First-principles data

formula, symmetry, case, functional, remark, result
reaction Rh(acac)(CO)2(g) + 3/2 N2H4(g) → Rh(s) + 3 HCN(g) + 4 CO(g) + 5 H2(g), -, acac: acetylacetonate, rev-vdW-DF2, "this method missed its lab check, putting depositions too far uphill", "ΔE_rxn (electronic) 8.06 eV; Gibbs reaction energy at 200 °C, all gases at 1 bar each 0.18 eV; Gibbs reaction energy at 300 °C, all gases at 1 bar each -1.14 eV; Gibbs reaction energy at 400 °C, all gases at 1 bar each -2.47 eV"
gas-phase dissociative electron attachment e⁻ + SiBr(NMe2)3 → SiBr(NMe2)2⁻ + NMe2, -, -, ωB97M-V//ωB97X-D3(BJ), not checked against measurements, 0 K thermochemical limit for the reaction 2.34 eV
zinc-blende SiGe, F-43m, "Br migration by the interstitial mechanism, an ordered alloy, path: the lowest for long-range travel, charge -1", GGA-PBEsol, a rival form or path lies close; not checked against measurements, "lowest principal value of the migration dipole tensor, P_saddle − ⟨P_ground⟩ with the ground state averaged over its orientations (positive when it dilates the lattice) -6.0 eV; ΔP_2 (ΔP_1 ≤ ΔP_2 ≤ ΔP_3), principal values of the saddle-point elastic dipole minus the orientation-averaged ground-state dipole, positive = expansive -0.3 eV; highest principal value of the activation elastic dipole tensor (saddle point minus orientation-averaged ground state, positive for expansion) 7.6 eV"
(100)-oriented orthorhombic Hf0.5Zr0.5O2 on amorphous SiO2, -, "O atom (bonded to 1 Si at 1.68 Å, 1 Zr at 2.06 Å and 1 Hf at 2.26 Å; 2.1 Å from the defect's centre; 0.1 Å into the amorphous SiO2 from the interface) at an O vacancy (charge -1; spin moment 1 μB; 0.3 Å into the orthorhombic Hf0.5Zr0.5O2 from the interface) in a stack", HSE06 ΔSCF, atoms' shifts narrowly missed their lab check; one small model of the interface; the alloy is an ordered stand-in; the mean of any spin-split line; includes this model's interface dipole, core-level O 1s binding-energy shift (relative to the mean line inside the orthorhombic Hf0.5Zr0.5O2 without the defect) -0.19 eV
antiparallel bilayer HfS2 sliding from AbC AcB to AbC BaC stacking, -, "under a vertical pressure of 1 GPa, sites lettered from the bottom, anions in capitals", rev-vdW-DF2, not checked against measurements, a (fixed at the monolayer value) 3.617 angstrom; change in the electrostatic potential step (top vacuum minus bottom vacuum) -100.2 mV; switchable 2D polarization (half the absolute change in out-of-plane dipole moment per unit area) 0.443 pC/m; 2D elastic coefficient C11 for an individual layer 83.9 N/m; 2D elastic coefficient C12 for an individual layer 14.4 N/m
short-circuited Al(111)/wurtzite Al0.67Sc0.33N(0001)/Al(111) capacitor, -, "8 cation planes thick, ordered alloy with zigzag chains of the rarer cation, fcc Al strained to fit the film, abrupt single-domain model", PBEsol on r2SCAN+rVV10 geometries, the same calculation in r2SCAN+rVV10 missed its lab check; an electrode reconstructed; includes any change in the interface's bonding, ferroelectric modulation of the electron barrier height (polarisation away from minus towards the electrode) -0.13 eV
monomeric trimethylaluminum on bare GaP(110), -, "coverage 0.80 per nm², intact", r2SCAN+rVV10, -, shortest Al_ads–P_surf bond distance 2.44 angstrom; shortest C_ads–Ga_surf bond distance 2.06 angstrom; maximum change in Al–C bond length upon adsorption 0.335 angstrom
monoclinic HfO2, "P21/c, #14", "substitutional Ta impurity at the Hf site, charge -1, spin 1, about C1 symmetry", DD-PBE0 on HSE06 geometries, -, total net spin on hafnium atoms 0.20 electrons; total net spin on oxygen atoms 0.54 electrons; total net spin on tantalum atoms 1.26 electrons
a 4-layer stack of InSe in AbbA CaaC AccA CbbC stacking, -, "sites lettered from the bottom, anions in capitals", r2SCAN+rVV10, not checked against measurements, proportion of the conduction-band-edge state localised in layer 1 from the bottom 20 %; proportion of the conduction-band-edge state localised in layer 2 from the bottom 30 %; proportion of the conduction-band-edge state localised in layer 3 from the bottom 30 %; proportion of the conduction-band-edge state localised in layer 4 from the bottom 20 %
"AlN (wurtzite), Be content 8.33% and Zr content 8.33% of cation sites", -, "stress-free, one quasi-random Al40Be4Zr4N48 cell, single domain", r2SCAN+rVV10, not checked against measurements, "e33 1.89 C/m2; e31 -0.66 C/m2; e15 -0.29 C/m2; e31,f -1.39 C/m2"
an isolated pair of neutral Cd and Hf atoms, -, "lowest electronic state found, relative to the separate atoms", scalar-relativistic ωB97M-V, "not checked against measurements; lacks spin-orbit coupling, which matters here", potential energy of interaction with the atoms 1.8 Å apart 10.74 eV; potential energy of interaction with the atoms 2 Å apart 5.059 eV; potential energy of interaction with the atoms 2.2 Å apart 2.223 eV; potential energy of interaction with the atoms 2.4 Å apart 0.827 eV; potential energy of interaction with the atoms 2.6 Å apart 0.175 eV; potential energy of interaction with the atoms 2.8 Å apart -0.098 eV
gaseous Fe(CO)2(NO)2, -, name: dicarbonyldinitrosyliron, ωB97M-V without VV10//ωB97X-D3(BJ), not checked against measurements; spin-contaminated, static electronic polarizability (α_xx + α_yy + α_zz)/3 14.5 Å^3
single Pt atom adsorbed at the B step edge (triangular microfacet) of Cu(111), -, -, transition-state theory on r2SCAN+rVV10, "this method missed its lab check on barriers; the adatom is metastable, as it's lower once it enters or rearranges the surface; only a scale, as the barrier is under 3 kT", Γ_hop per path on the terrace at 25 °C 2.3e+11 s⁻¹; Γ_hop per path on the terrace at 100 °C 3.2e+11 s⁻¹; Γ_hop per path on the terrace at 250 °C 4.7e+11 s⁻¹; Γ_hop per path on the terrace at 400 °C 5.9e+11 s⁻¹
SiBr2Cl2 adsorbed on Si/Ti-terminated C54-TiSi2(131) (axes a < b < c), -, -, detailed balance with unit sticking on optB88-vdW//rev-vdW-DF2, "the same calculation in rev-vdW-DF2 missed its lab check on binding energies; some starts fell apart, so it may be short-lived", lg(k_des/s⁻¹) at T = 200 °C 6.9; lg(k_des/s⁻¹) at T = 300 °C 8.6; lg(k_des/s⁻¹) at T = 400 °C 9.7
AlBrCl* → AlBr* + Cl* step on the Al-terminated γ-TiAl(110) slab, -, -, optB88-vdW//rev-vdW-DF2, this method puts whole depositions too far uphill, reaction energy for separately adsorbed reactants and products 0.25 eV
aqueous cleavage of the Si-F bond of Si(OH)3-F by water (helped by F⁻), -, "3 further explicit waters, etchant at 1 mol/L, associative path", ωB97M-V/C-PCM//B3LYP-D4, this method missed its lab check; the change with temperature is unreliable, log10(k_Eyring/s⁻¹) per bond at 80 °C with 1 mol/L etchant 3.3
CH3C(CH)(CH3)NH2(a) → CH3C(C)(CH3)NH2(a) + H(a) on the Co(0001) facet, -, -, optB88-vdW//rev-vdW-DF2, not checked against measurements, reaction energy for separately adsorbed reactants and products -0.23 eV
polar orthorhombic (Pca21) ZrO2 with Yb on 18.8% of the cation sites and compensating vacancies on 4.69% of the O sites, -, "stress-free, one quasi-random Zr26Yb6O61 cell", GGA-PBEsol, not checked against measurements; the polar phase is strongly distorted, mean optical dielectric constant 5.24
"perovskite SrTiO3:Y,Ta (1 Y_Ti + 1 Ta_Ti per 4 f.u.)", -, "lowest arrangement found, stress-free, space group P1, pseudocubic axes a ≤ b ≤ c", GGA-PBEsol, not checked against measurements, "lattice parameter a 3.997 angstrom; cell length b 4.017 angstrom; cell length c 4.030 angstrom; V/Z 64.70 Å^3; average bond angle at the anions bridging octahedra 159.7 °; max(abs(α − 90°), abs(β − 90°), abs(γ − 90°)) 0.2 °"
gaseous GaMe2Ph⁺, -, "doublet, cation of: dimethyl(phenyl)gallium", ωB97X-D3(BJ), -, Hirshfeld charge on Ga 0.62 e; lowest Hirshfeld charge on a single methyl ligand -0.04 e; most positive Hirshfeld partial charge among the CH3 ligands -0.03 e; Hirshfeld charge on the phenyl ligand 0.45 e; Hirshfeld ρ_s(Ga) 0.08; lowest Hirshfeld spin population among the CH3 ligands 0.00
HfO2/SiO2/Si(001), -, Si atom (bonded to 3 O at 1.66 to 1.68 Å and 1 Si at 2.56 Å; 1.5 Å from the defect's centre; 2.4 Å into the amorphous SiO2 from the Si/SiO2 interface at the channel's lower face) at an O vacancy (charge 0; 1.3 Å into the amorphous SiO2 from the Si/SiO2 interface at the channel's lower face) in a stack, r2SCAN ΔSCF on HSE06 geometries, atoms' shifts narrowly missed their lab check; one small model of the interface; the frozen core made Si's shifts 12% too large in test molecules; includes this model's interface dipole, ΔBE(Si 2p) vs. the interior mean of defect-free Si 3.29 eV
2H-MoS2, -, Al at an interstitial site, DD-RSH-CAM, a further charge may be stable; a lower state may be missing; this method missed its lab check, lower limit of the stable charge states 0.00 e
amorphous Si3N4 with 4.3 NH2 and 4.3 NH per nm², -, "HfCl4 adsorbed on a full inhibitor layer of dichlorodimethylsilane (bound by SiMe2Cl2 + H* → SiC2H6Cl* + HCl; 2.6 per nm²), less one molecule per cell,, 1.16 nm² cell, gas at 10 Pa", transition-state theory on r2SCAN+rVV10, not checked against measurements; one patch of a glass that a learned potential made; the slab has a lower form; with estimated vibrations, "lg θ_eq for molecular adsorption at 250 °C, with no reactions considered 0.0"
amorphous oxide of In and Zn in the atomic ratio 1:1, -, "H atom (of a hydroxyl; nearest O at 0.989 and 1.71 Å; its O has In at 2.14 Å (which has 6 O), In at 2.19 Å (6 O), In at 2.39 Å (6 O)) at an O vacancy holding two H (charge +2; as one H on metal and a hydroxyl; the missing O was bonded to 4 In; nearest metals In at 2.0 Å, In at 2.1 Å, In at 2.4 Å, In at 2.6 Å and In at 3.5 Å)", HSE06 on r2SCAN geometries, "such values missed their lab check, which had only other elements; a learned potential made the glass", ²H quadrupole coupling constant C_Q 0.220 MHz; asymmetry η_Q of the quadrupole coupling tensor 0.04